Simulation summary

formula & space group & system & method & remark & result \\
\hline
(0001)-oriented wurtzite Al₀.₆₇Sc₀.₃₃N between short-circuited titanium-terminated TiN(111) electrodes & - & 8 cation planes thick, ordered alloy with zigzag chains of the rarer cation, rock-salt TiN strained to fit the film, abrupt single-domain model, with 1/3 H added for each outermost cation at its top interface, polarized away from the top interface & LDA on r²SCAN+rVV10 geometries & not checked against measurements; the electrode is strained by up to 5.6%; includes any change in the interface's reconstruction & interface hydrogenation energy with respect to the stoichiometric interface and H₂ at 0 K, with no corrections applied -0.46 eV per H added \\
gaseous Ni(Me-amd)I & - & Me-amd: N,N'-dimethylacetamidinate & r²SCAN-D4//ωB97X-D3(BJ) & the singlet is spin-contaminated, so the true gap may be twice this & singlet–triplet energy difference (singlet minus triplet) 32.6 kJ mol⁻¹ \\
amorphous In-Zn mixed oxide with a molar In-to-Zn ratio of 1:5 & - & O atom (bonded to 3 In and 1 Zn; 3.41 Å from the defect) at an O vacancy (charge +2; the missing O was bonded to 1 In and 3 Zn; nearest metals Zn at 2.4 Å, Zn at 2.5 Å, Zn at 2.7 Å, Zn at 3.1 Å and In at 3.1 Å) & LAK on r²SCAN geometries & such values missed their lab check; a learned potential made the glass; includes a lasting rearrangement of the glass & ¹⁷O quadrupolar coupling constant C_Q -2.69 MHz \\
bixbyite In₂O₃ & Ia3̄, cubic & Si_In-Zn_In, charge +1, spin 1/2, on the In site with 6 O at a mean 2.19 Å and the In site with 6 O at a mean 2.19 Å, about C1 symmetry, nucleus: In with 6 O at 2.10 to 2.29 Å, 2.2 Å from the atom with the most spin & r²SCAN on HSE06 geometries & a lower, rearranged state exists; the isotropic part lacks core polarization & ¹¹⁵In isotropic hyperfine constant -81.0 MHz; ¹¹⁵In anisotropic HF coupling A_aniso (A∥ = A_iso + 2A_aniso) 0.83 MHz \\